First-principles data

A neutral Pb-site vacancy (site 1 of 2) in Pb$_2$ScNaO$_6$ in R3, rhombohedral (30-atom cell, from the pure elements) was studied in PBEsol, where its formation energy E$_f$ equals 8.1 eV.
Within MACE-MPA-0 (machine-learned potential), a neutral Ti-site vacancy in strontium titanium oxide (SrTiO$_3$) in R-3c, rhombohedral (40-atom cell, from the pure elements) is found to have a formation energy E$_f$ of 14.6 eV.
A neutral F vacancy (next to 1 Na and 1 Nb) in Cs2NaNbOF5 in I4mm (30-atom cell, from the pure elements) was studied in r²SCAN+SOC (remark: doubtful: it includes the strain energy of another functional's geometry), where its formation energy E$_f$ equals 6.8 eV.
Within PET-MAD-S 1.6+D3(BJ) (machine-learned potential), a neutral F interstitial in Zr2TiS2Se4 in P3m1 (36-atom cell, from the pure elements) is found to have a formation energy E$_f$ of -2.0 eV.
A neutral Os-site vacancy in cubic OsBaO$_3$ (35-atom cell, from the pure elements) was studied in MACE-MPA-0 (machine-learned potential), where its formation energy E$_f$ equals -2.4 eV.
Within SevenNet-0 (machine-learned potential), a neutral Cu-on-Pt antisite defect in GaCuPt$_2$ in I4/mmm, tetragonal (32-atom cell, from the pure elements) is found to have a formation energy E$_f$ of 0.6 eV.
A neutral Ga-on-As antisite defect (site 2 of 2) in Al$_3$Ga$_3$P$_4$As$_2$ in Cm, monoclinic (36-atom cell, from the pure elements) was studied in TM (remark: doubtful: it includes the strain energy of another functional's geometry), where its formation energy E$_f$ equals 2.8 eV.
Within HSE06, a neutral Zn-on-Si antisite defect in ordered Sr$_{0.5}$Ca$_{0.5}$ZnSi in P-3m1, trigonal (24-atom cell, from the pure elements) (remark: doubtful: it includes the strain energy of another functional's geometry) is found to have a formation energy E$_f$ of 1.3 eV.
A neutral Bi vacancy in La2AgBi in P4/mmm (32-atom cell, from the pure elements) was studied in r2SCAN, where its formation energy E$_f$ equals 2.9 eV.
A neutral S-site vacancy (next to 1 Nb and 2 W) in W$_3$NbS$_6$Se$_2$ in Imm2, orthorhombic (24-atom cell, from the pure elements) was studied in HSE06+D3(BJ) (remark: doubtful: it includes the strain energy of another functional's geometry), where its formation energy E$_f$ equals 4.1 eV.
A neutral Cu interstitial in Ti4CuGaN2 in P-6m2 (32-atom cell, from the pure elements) was studied in PET-OMat-S (machine-learned potential), where its formation energy E$_f$ equals -0.3 eV.
Within r2SCAN, a neutral Sc-on-Rh antisite defect in InCoRhSc in F-43m, cubic (32-atom cell, from the pure elements) is found to have a formation energy E$_f$ of 1.7 eV.
Within r²SCAN+D3(BJ), a neutral Zr-on-Hf antisite defect in ordered Hf$_{0.5}$Zr$_{0.5}$O$_2$ in I4$_1$md, tetragonal (24-atom cell, from the pure elements) is found to have a formation energy E$_f$ of 0.1 eV.
Within r2SCAN, a neutral Sc-site vacancy in HfSc$_2$N$_3$ in P-3m1, trigonal (24-atom cell, from the pure elements) is found to have a formation energy E$_f$ of 4.9 eV.
Within OFR2, neutral interstitial N in CuAg$_2$ in P4/mmm, tetragonal (24-atom cell, Ag-rich) (remark: doubtful: it includes the strain energy of another functional's geometry) is found to have a formation energy E$_f$ of 1.4 eV.
A neutral Sc interstitial in ScHfZr6 in Amm2 (32-atom cell, from the pure elements) was studied in r²SCAN+SOC (remark: doubtful: it includes the strain energy of another functional's geometry), where its formation energy E$_f$ equals 2.9 eV.
A neutral Ni vacancy (5-fold site) in MgLa2Ni3Sb4 in P-4m2 (30-atom cell, from the pure elements) was studied in HSE06 (remark: doubtful: it includes the strain energy of another functional's geometry), where its formation energy E$_f$ equals 0.6 eV.
Within r2SCAN, a neutral C interstitial in Hf5Ti2C7 in P-1 (42-atom cell, from the pure elements) is found to have a formation energy E$_f$ of 2.7 eV.
Within PET-OMat-S (machine-learned potential), a neutral N-site vacancy (site 5 of 5) in Al$_3$Ga$_4$N$_5$P$_2$ in Cm, monoclinic (28-atom cell, from the pure elements) is found to have a formation energy E$_f$ of 2.8 eV.
Within PBEsol, a neutral Co-site vacancy in Ni$_5$Co$_4$Fe$_4$ in I4/m, tetragonal (26-atom cell, from the pure elements) is found to have a formation energy E$_f$ of 2.0 eV.
Within HSE06, a neutral Sc interstitial in Cu$_5$Ni$_5$Sc$_2$ in Pmmm, orthorhombic (24-atom cell, from the pure elements) (remark: doubtful: it includes the strain energy of another functional's geometry) is found to have a formation energy E$_f$ of 0.9 eV.
Within r²SCAN+rVV10, a neutral Si-site vacancy in InBa$_5$Si$_2$ in I4/mcm, tetragonal (32-atom cell, from the pure elements) is found to have a formation energy E$_f$ of 1.6 eV.
Within HSE06, a neutral La interstitial in Ni$_3$RhLa$_2$Si$_4$ in P-4m2, tetragonal (30-atom cell, from the pure elements) (remark: doubtful: it includes the strain energy of another functional's geometry) is found to have a formation energy E$_f$ of 4.6 eV.
A neutral Y interstitial in Y$_8$NSe$_3$S$_3$ in R-3m, rhombohedral (30-atom cell, from the pure elements) was studied in r²SCAN+rVV10+SOC (remark: doubtful: it includes the strain energy of another functional's geometry), where its formation energy E$_f$ equals 2.9 eV.